Calculated properties

* FePd2Ag [No. 166]: DFT (r2SCAN) fractional change in magnetic moment per fractional change in volume 0.25, bulk modulus 150 GPa
* Mn6O5F7 [No. 1]: r²SCAN+U fractional change in magnetic moment per fractional change in volume 0.03, bulk modulus 66.8 GPa
* VCr3Pd12 [No. 123]: DFT (r2SCAN) fractional change in magnetic moment per fractional change in volume 0.65, bulk modulus 170 GPa
* Zr6FeGa2 [P-62m]: DFT (r2SCAN) fractional change in magnetic moment per fractional change in volume 5.70, bulk modulus 104 GPa